First-principles data

- KLiMoO4 (P63, #173): r²SCAN average volume per atom 17 A^3/atom
- Li2Mn3CuP3 (Pmmn): r²SCAN average volume per atom 16 A^3/atom